Calculated properties

Calculations on GaBi₂ in I4/mmm with r2SCAN+SOC yield a mean density of states in a window of roughly ±0.2 eV centred on E_F of 0.464 states/eV per atom and an average Fermi velocity of 8.339 10⁵ m/s.
Calculations on the (101̄0) surface plane of BaIrGa₂ in R3̄m (film thickness 12.3 Å) with LDA yield a mean density of states in a window of roughly ±0.2 eV centred on E_F of 0.578 states/eV per atom.